Calculated properties

Task: estimate the rev-vdW-DF2 result for Ti(N(CH3)2)2NCl adsorbed on N/Ti-terminated TiN(100).
Answer: r(Ti–Cl) within the adsorbate 2.53 Å